First-principles data

Q: What does PBEsol on rescaled r2SCAN geometries give for a free-standing 1.13 nm thick (110) film of MoSi2 (I4/mmm) (5 atomic layers, with 5.6 N atoms/nm² adsorbed in an ordered layer on the top face) (remark: not checked against measurements)?
A: The nitrogen adsorption energy ΔE<sub>ads</sub> per adatom (referenced to ½ N<sub>2</sub>, negative if favorable, without zero-point correction) is -0.64 eV.

Q: What does PBEsol ΔSCF on r2SCAN+rVV10 geometries give for a surface Hf atom (bonded to 6 O, and to O of the adsorbate; 1.5 Å below the adsorbate-free surface's top heavy atom; one of 2 alike) beside intact adsorbed acetylacetone (enol) on hydroxylated monoclinic HfO<sub>2</sub> (-111) facet with 2.3 terminal OH and 2.3 μ-OH groups per nm² (areal coverage of 0.76 per square nanometer) (remark: its lab check passed, but had no case like this; at best metastable, as a reacted form is lower; a bond of the surface opens; less sure for a transition metal in a compound)?
A: The E<sub>B</sub>(Hf 4f7/2) − E<sub>B</sub>(substrate Hf 4f7/2) is 0.03 eV.

Q: What does r²SCAN give for the Ia-3 phase of In<sub>2</sub>O<sub>3</sub> with titanium incorporated at 3.12% of its indium sites (9.5×10²⁰ dopants per cm³) (neutral dopants periodically arranged on sites of symmetry 2 with 6-fold oxygen coordination, undoped lattice constants from r2SCAN, SOC omitted) (remark: not checked against measurements; another form is close in energy, and other methods may prefer it)?
A: The impurity scattering potential for electrons (rms matrix element times cell volume) at q = 0.62 Å⁻¹ and 1.21 eV from the conduction band edge is 47 eV Å³.

Task: estimate the transition-state theory on r2SCAN+rVV10 result for the reaction N-H* + Mo(NtBu)2(NMe2)2 → N-Mo(NtBu)2(NMe2)* + HNMe2 (Mo(NtBu)2(NMe2)2 = bis(tert-butylimido)bis(dimethylamido)molybdenum) at a full inhibitor layer of acetic acid (bound by AcOH + NH2* → C2H3O2* + NH3; 4.3 per nm²) on a-Si<sub>3</sub>N<sub>4</sub> surface bearing 4.3 NH<sub>2</sub> groups and 4.3 NH groups per nm² (10 Pa gas pressure, 1.16 nm² cell) (remark: not checked against measurements; an unconfirmed saddle; crowded by its periodic images; its edge-sharing tetrahedra may be unusually reactive; one patch of a glass that a learned potential made; the slab has a lower form; with estimated vibrations).
Answer: Arrhenius activation energy referenced to the adsorbed state at 250 °C 2.10 eV, log10 of the attempt frequency for reaction from the adsorbed state in s⁻¹ at 250 °C 10.7 and log10[k(250 °C)/s⁻¹] for the adsorbed precursor state reacting -9.6

Task: estimate the r²SCAN result for a Ga atom (bonded to 4 O; 3.93 Å from the defect) at an O vacancy (charge 0; the missing O was bonded to 2 In, 1 Ga and 1 Zn; nearest metals Zn at 1.8 Å, In at 1.8 Å, Ga at 2.3 Å, In at 2.6 Å and Zn at 3.3 Å) in In-Ga-Zn oxide (amorphous, 1:3:6 metal atomic ratio) (remark: such values missed their lab check; a learned potential made the glass; it may ionize in a larger cell).
Answer: C_Q(⁷¹Ga) 18.1 MHz and asymmetry η<sub>Q</sub> of the quadrupole coupling tensor 0.29

Q: What does HSE give for Heusler AlTiCu<sub>2</sub> (remark: not checked against measurements)?
A: The ρλ at constant λ is 11.5 ×10⁻¹⁶ Ω m².

Task: estimate the r²SCAN result for the Σ9 (111)/(-1-15)[1-10] asymmetric tilt grain boundary in rock-salt ZrN (remark: not checked against measurements).
Answer: Griffith work of fracture to the crystal's plain, relaxed surfaces 2.67 J m-2 and perfect-crystal cleavage energy for the planes of the boundary 4.85 J m-2

Task: estimate the rev-vdW-DF2 result for the reaction ScCp2* → Sc(Cp)* + (Cp)* on Al/Sc-terminated Al3Sc(111) (remark: this method puts whole depositions too far uphill).
Answer: ΔE<sub>rxn</sub> (species adsorbed separately) -0.07 eV